Simulation summary

[r2SCAN+rVV10] BCl3 on 1 ML F-capped Si(111) (one F atop each top Si), 0.87 intact molecules per nm² (remark: an idealized termination; at best metastable, as a reacted form is lower in r2SCAN+rVV10): shortest adsorbate-surface Cl(ads)···F(surf) contact (non-bonded) = 3.33 Å, largest adsorption-induced change in B-Cl bond length = 0.002 Å